{"compound": "O₈Ru₃W", "space_group": "Pmmm", "system": "+0.5% isotropic strain within the (001) plane", "method": "DFT (PBEsol)", "calculated band gap [eV]": 0.00}